| crystal | space group | system | theory | result |
|---|---|---|---|---|
| InGaPAs | R3m | - | B3LYP | calculated minimum vertical band gap 1.075 eV |
| Sc2CuS3Se | No. 187 | uniaxial strain ∥ [11-20]: -1.5% | PBE+D3(BJ) | average volume per atom 21 Å^3/atom |